PET-OMat-S (machine-learned potential) gives MoRu4Co (space group R3) a C44 of 131.4 GPa, a polycrystalline Poisson's ratio ν (Hill average) of 0.282, a polycrystalline longitudinal sound velocity of 6.351 km s⁻¹, a speed of sound (shear waves, polycrystal) of 3.498 km s⁻¹ and a Debye temperature derived from elastic moduli of 487.1 K.

PET-OMat-S (machine-learned potential) predicts that AuCs5Cl4 (space group I4/mmm, No. 139) has a C44 of 3.66 GPa, a polycrystalline Poisson's ratio ν (Hill average) of 0.276, a polycrystalline longitudinal sound velocity of 2.221 km s⁻¹, a speed of sound (shear waves, polycrystal) of 1.236 km s⁻¹ and a Debye temperature derived from elastic moduli of 114.6 K.

PET-OMat-S (machine-learned potential) predicts that GaV4GeC2 (space group P-6m2, No. 187) has a C44 of 143.9 GPa, a polycrystalline Poisson's ratio ν (Hill average) of 0.221, a polycrystalline longitudinal sound velocity of 7.111 km s⁻¹, a speed of sound (shear waves, polycrystal) of 4.254 km s⁻¹ and a Debye temperature derived from elastic moduli of 613.0 K.

PET-MAD-S 1.6 (machine-learned potential) gives PdV2CaO8 (space group P-3, No. 147) a C44 of 53.10 GPa, a polycrystalline Poisson's ratio ν (Hill average) of 0.214, a polycrystalline longitudinal sound velocity of 4.823 km s⁻¹, a speed of sound (shear waves, polycrystal) of 2.907 km s⁻¹ and a Debye temperature derived from elastic moduli of 404.4 K.

HSE06 predicts that IrRu5 (space group P-62m, No. 189) has a C44 of 214.9 GPa, a polycrystalline Poisson's ratio ν (Hill average) of 0.250, a polycrystalline longitudinal sound velocity of 6.827 km s⁻¹, a speed of sound (shear waves, polycrystal) of 3.943 km s⁻¹ and a Debye temperature derived from elastic moduli of 550.0 K.

GGA-PBEsol gives ordered Mg0.5Zn0.5SnAs2 (space group I-4, No. 82) a C44 of 34.85 GPa, a polycrystalline Poisson's ratio ν (Hill average) of 0.299, a polycrystalline longitudinal sound velocity of 4.268 km s⁻¹, a speed of sound (shear waves, polycrystal) of 2.287 km s⁻¹ and a Debye temperature derived from elastic moduli of 255.9 K.

MACE-MPA-0 (machine-learned potential) gives Y3Ir2Cu (space group P4/mmm) a C44 of 41.66 GPa, a polycrystalline Poisson's ratio ν (Hill average) of 0.346, a polycrystalline longitudinal sound velocity of 3.921 km s⁻¹, a speed of sound (shear waves, polycrystal) of 1.903 km s⁻¹ and a Debye temperature derived from elastic moduli of 232.2 K.

GGA-PBEsol predicts that InHg2AgS4 (space group I-42m, No. 121) has a C44 of 23.49 GPa, a polycrystalline Poisson's ratio ν (Hill average) of 0.381, a polycrystalline longitudinal sound velocity of 3.616 km s⁻¹, a speed of sound (shear waves, polycrystal) of 1.584 km s⁻¹ and a Debye temperature derived from elastic moduli of 183.1 K.

GGA-PBEsol predicts that SnCs2Br4I2 (space group I4/mmm, No. 139) has a C44 of 7.51 GPa, a polycrystalline Poisson's ratio ν (Hill average) of 0.282, a polycrystalline longitudinal sound velocity of 1.987 km s⁻¹, a speed of sound (shear waves, polycrystal) of 1.094 km s⁻¹ and a Debye temperature derived from elastic moduli of 108.1 K.

GGA-PBEsol gives tetragonal PdO (space group P42/mmc) a C44 of 26.57 GPa, a polycrystalline Poisson's ratio ν (Hill average) of 0.411, a polycrystalline longitudinal sound velocity of 5.271 km s⁻¹, a speed of sound (shear waves, polycrystal) of 2.051 km s⁻¹ and a Debye temperature derived from elastic moduli of 299.1 K.

BEEF-vdW gives LiTiPdGa (space group F-43m) a C44 of 99.68 GPa, a polycrystalline Poisson's ratio ν (Hill average) of 0.281, a polycrystalline longitudinal sound velocity of 5.336 km s⁻¹, a speed of sound (shear waves, polycrystal) of 2.944 km s⁻¹ and a Debye temperature derived from elastic moduli of 399.6 K.

SevenNet-l3i5 (machine-learned potential) gives BiRb3F6 (space group R3, No. 146) a C44 of 11.12 GPa, a polycrystalline Poisson's ratio ν (Hill average) of 0.318, a polycrystalline longitudinal sound velocity of 3.033 km s⁻¹, a speed of sound (shear waves, polycrystal) of 1.568 km s⁻¹ and a Debye temperature derived from elastic moduli of 183.7 K.

LDA predicts that CaCu2SiTe4 (space group I-42m) has a C44 of -24.53 GPa.

HISS predicts that RuCo2Ga (space group Fm-3m) has a C44 of 118.8 GPa, a maximum site-projected spin moment of 2.076 μB and a polycrystalline Poisson's ratio ν (Hill average) of 0.271.

MACE-MPA-0 (machine-learned potential) predicts that Ti2WNbRu4 (space group P4/mmm) (remark: doubtful: the cell is unstable against strain in DFT) has a C44 of 62.48 GPa, a polycrystalline Poisson's ratio ν (Hill average) of 0.406, a polycrystalline longitudinal sound velocity of 5.092 km s⁻¹, a speed of sound (shear waves, polycrystal) of 2.029 km s⁻¹ and a Debye temperature derived from elastic moduli of 277.2 K.

GGA-PBEsol predicts that ordered Hg0.5Zn0.5SnSb2 (space group I-4, No. 82) has a C44 of 25.71 GPa, a polycrystalline Poisson's ratio ν (Hill average) of 0.310, a polycrystalline longitudinal sound velocity of 3.378 km s⁻¹, a speed of sound (shear waves, polycrystal) of 1.773 km s⁻¹ and a Debye temperature derived from elastic moduli of 184.8 K.

SevenNet-0 (machine-learned potential) gives In2Al5P3Bi4 (space group R3m, No. 160) a C44 of 13.29 GPa, a polycrystalline Poisson's ratio ν (Hill average) of 0.351, a polycrystalline longitudinal sound velocity of 3.476 km s⁻¹, a speed of sound (shear waves, polycrystal) of 1.666 km s⁻¹ and a Debye temperature derived from elastic moduli of 181.7 K.

PET-OMat-S (machine-learned potential) predicts that In2Sc3YN6 (space group P3m1, No. 156) has a C44 of 98.82 GPa, a polycrystalline Poisson's ratio ν (Hill average) of 0.238, a polycrystalline longitudinal sound velocity of 7.409 km s⁻¹, a speed of sound (shear waves, polycrystal) of 4.345 km s⁻¹ and a Debye temperature derived from elastic moduli of 617.2 K.

PET-OMat-S (machine-learned potential) gives ordered Sc0.2In0.6Ga0.2N (space group R3m, No. 160) a C44 of 45.03 GPa, a polycrystalline Poisson's ratio ν (Hill average) of 0.308, a polycrystalline longitudinal sound velocity of 5.887 km s⁻¹, a speed of sound (shear waves, polycrystal) of 3.102 km s⁻¹ and a Debye temperature derived from elastic moduli of 419.2 K.

MACE-MPA-0 (machine-learned potential) predicts that SnNiAu (space group P4/nmm, No. 129) has a C44 of 7.47 GPa, a polycrystalline Poisson's ratio ν (Hill average) of 0.421, a polycrystalline longitudinal sound velocity of 3.168 km s⁻¹, a speed of sound (shear waves, polycrystal) of 1.168 km s⁻¹ and a Debye temperature derived from elastic moduli of 151.1 K.

PET-OMat-S (machine-learned potential) gives GaAgCa2 (space group P4/mmm, No. 123) a C44 of 25.48 GPa, a polycrystalline Poisson's ratio ν (Hill average) of 0.290, a polycrystalline longitudinal sound velocity of 3.895 km s⁻¹, a speed of sound (shear waves, polycrystal) of 2.120 km s⁻¹ and a Debye temperature derived from elastic moduli of 239.6 K.

PET-MAD-S 1.6+D3(BJ) (machine-learned potential) gives ordered Sn0.3Ge0.1Si0.6 (space group R3m, No. 160) a C44 of 32.93 GPa, a polycrystalline Poisson's ratio ν (Hill average) of 0.262, an empirical Vickers hardness estimate of 5.507 GPa, a polycrystalline longitudinal sound velocity of 5.259 km s⁻¹, a speed of sound (shear waves, polycrystal) of 2.987 km s⁻¹ and a Debye temperature derived from elastic moduli of 341.5 K.

MACE-MPA-0 (machine-learned potential) predicts that NiRh2ZnC (space group P4/mmm, No. 123) has a C44 of 57.45 GPa, a polycrystalline Poisson's ratio ν (Hill average) of 0.329, a polycrystalline longitudinal sound velocity of 5.632 km s⁻¹, a speed of sound (shear waves, polycrystal) of 2.842 km s⁻¹ and a Debye temperature derived from elastic moduli of 413.1 K.

PET-OMAD-S (machine-learned potential) gives Pd2BaSb (space group R-3m, No. 166) a C44 of 14.95 GPa, a polycrystalline Poisson's ratio ν (Hill average) of 0.310, a polycrystalline longitudinal sound velocity of 3.516 km s⁻¹, a speed of sound (shear waves, polycrystal) of 1.844 km s⁻¹ and a Debye temperature derived from elastic moduli of 210.1 K.